DFT results

* a-InZnO (In:Zn = 1:3), O atom (bonded to 1 In and 3 Zn; 2.81 Å from the defect) at an O vacancy with one H 4.1 Å away (charge -1; as H on metal; the missing O was bonded to 1 In and 3 Zn; the metals nearest to the vacant site are In at 1.4 Å, Zn at 1.8 Å, Zn at 2.1 Å, Zn at 2.7 Å and Zn at 3.3 Å): DFT (r2SCAN) (remark: such values missed their lab check; a learned potential made the glass; it may ionize in a larger cell; metals trap two of the electrons, and in HSE06 such forms are almost never as stable as charge +1) C_Q (e²qQ/h) of ¹⁷O 3.17 MHz, EFG asymmetry parameter η 0.35